Within r2SCAN + SOC, holes in Zr3Ni2Pd2Sb4 (Pm) (remark: The undoped crystal's own electrons and holes change the coefficient by 10 μV/K or more up to 10²¹ per cm³ at 300 K, up to 10²¹ at 600 K and up to 10²¹ at 900 K, and the second set's often at heavier doping and lower temperature too. Those values, of which some even have their sign reversed, hang on the overlap, and on giving electrons and holes the same relaxation time. HSE06 gives these bands no gap) is found to have a thermoelectric power (TEP) at room temperature with doping of 1e+18 per cubic centimetre of -23 μV K⁻¹, a thermoelectric power (TEP) at room temperature with doping of 1e+19 per cubic centimetre of -23 μV K⁻¹, a thermoelectric power (TEP) at room temperature with doping of 1e+20 per cubic centimetre of -22 μV K⁻¹ and a thermoelectric power (TEP) at room temperature with doping of 1e+21 per cubic centimetre of 1 μV K⁻¹. Within DFT (r2SCAN), BaSc2(SeO3)4 (P-1) is found to have a rate of change of the top mode's frequency with pressure of 2.3 cm-1/GPa, a Gruneisen parameter of the highest phonon mode of 0.10, a minimum Grüneisen coefficient of vibrational modes with wavenumbers of at least 50 cm-1 of 0.0 and an incompressibility of 37 GPa. Within r2SCAN+rVV10, gamma-SeO2 (#26) is found to have a ΔHf of -0.75 eV/atom. Measurements on SeO2 (P42/mbc) find a formation enthalpy of -229 kJ/mol (298 K). Within r2SCAN+rVV10, orthorhombic CsTbZnSe3 (#63) (remark: without LO-TO splitting) is found to have a highest-frequency Γ mode without LO–TO splitting of 234 1/cm.